Computed values

PBEsol gives perovskite-type BaSnO3 ((001) film at 0% biaxial strain, space group I4/mcm, pseudocubic axes a ≤ b, single domain at 0 K and fixed strain) (remark: not checked against measurements; its symmetry isn't settled; the gap is narrow, which makes responses unsure) a directionally averaged static relative permittivity εr of 21.5, a static εr perpendicular to the film surface of 21.7, a zero-frequency relative permittivity along a of 21.0, a b-axis static dielectric constant of 21.8 and a c-axis static dielectric constant of 21.7.
r2SCAN predicts that cation–anion co-doped tetragonal ZrO2 (P42/nmc) with Gd on 3.12% of cation sites and F on 1.56% of anion sites (stress-free, one quasi-random Zr31GdO63F cell) (remark: the same calculation in r2SCAN+rVV10 missed its lab check) has a mean strain-clamped static permittivity, electronic plus ionic of 58.9, a lowest principal clamped static permittivity ε^S of 18.3, an intermediate principal value of the clamped static dielectric tensor of 75.4 and a largest principal static dielectric constant at fixed strain of 83.0.
PBEsol gives tetragonal (P42/nmc) HfO2 with Zr on 50% of the cation sites, with the dopants filling adjacent cation planes in turn, normal to the polar phase's c axis (stress-free, Hf16Zr16O64 cell) (remark: the same calculation in r2SCAN+rVV10 missed its lab check; functionals disagree widely) a mean strain-clamped static permittivity, electronic plus ionic of 63.8, a lowest principal clamped static permittivity ε^S of 18.8, an intermediate principal value of the clamped static dielectric tensor of 84.3 and a largest principal static dielectric constant at fixed strain of 88.2.
PBEsol predicts that tetragonal (P42/nmc) Hf0.5Zr0.5O2 with Y on 6.25% of the cation sites and compensating vacancies on 1.56% of the O sites (clamped to the polar phase's (111) plane at +1% biaxial strain, in its own lowest orientation, one quasi-random Hf15Zr15Y2O63 cell) (remark: the same calculation in r2SCAN+rVV10 missed its lab check; the tetragonal cell is distorted, and is tetragonal only on average) has a mean strain-clamped static permittivity, electronic plus ionic of 37.0, a static permittivity normal to the film at fixed strain, with its fourfold axis at about 55° to the film's normal of 30.3, a lowest principal clamped static permittivity ε^S of 21.6, an intermediate principal value of the clamped static dielectric tensor of 36.5 and a largest principal static dielectric constant at fixed strain of 53.0.
r²SCAN+rVV10 with PBEsol's Born charges and ε∞ gives anatase TiO2 with 3 Ti replaced by Ga plus 1 Ga interstitial per 16 f.u. (lowest arrangement found, stress-free, space group P1, the ideal anatase cell's axes a ≤ b, single domain at 0 K and fixed strain) (remark: this method missed its lab check; the cell is polar, so this may be a frozen ferroelectric's response) a directionally averaged static relative permittivity εr of 44.8, a zero-frequency relative permittivity along a of 47.6, a b-axis static dielectric constant of 61.5 and a c-axis static dielectric constant of 25.5.
r²SCAN+rVV10 with PBEsol's Born charges and ε∞ gives SrTiO3 perovskite with 2 Sc on Ti sites and 1 oxygen vacancy per 4 f.u. (lowest arrangement found, stress-free, space group Cm, pseudocubic axes a ≤ b ≤ c, single domain at 0 K and fixed strain) (remark: this method missed its lab check; omits the quantum motion that keeps real SrTiO3 non-polar) a directionally averaged static relative permittivity εr of 27.6, a zero-frequency relative permittivity along a of 28.3, a b-axis static dielectric constant of 25.6 and a c-axis static dielectric constant of 28.7.
LDA gives Zr-alloyed SrTiO3 perovskite with 1 Zr on the Ti sublattice per 4 formula units ((111) film at 0% biaxial strain, space group P1, pseudocubic axes a ≤ b ≤ c, single domain at 0 K and fixed strain) (remark: the same calculation in r2SCAN+rVV10 missed its lab check; a very soft mode makes the permittivity uncertain normal to the film; for one orientation of the dopants; the cell is polar, so this may be a frozen ferroelectric's response; omits the quantum motion that keeps real SrTiO3 non-polar) a directionally averaged static relative permittivity εr of 129, a static εr perpendicular to the film surface of 124, a zero-frequency relative permittivity along a of 178, a b-axis static dielectric constant of 153 and a c-axis static dielectric constant of 56.5.
r²SCAN+rVV10 gives the tetragonal (P42/nmc) phase of HfO2 doped with Er on 6.25% of cation sites, with 1.56% of the O sites vacant for charge compensation (clamped to the polar phase's (111) plane at 0% biaxial strain, in its own lowest orientation, one quasi-random Hf30Er2O63 cell) (remark: this method missed its lab check; the tetragonal cell is distorted, and is tetragonal only on average) a mean strain-clamped static permittivity, electronic plus ionic of 32.5, a static permittivity normal to the film at fixed strain, with its fourfold axis at about 55° to the film's normal of 29.1, a lowest principal clamped static permittivity ε^S of 20.6, an intermediate principal value of the clamped static dielectric tensor of 32.5 and a largest principal static dielectric constant at fixed strain of 44.4.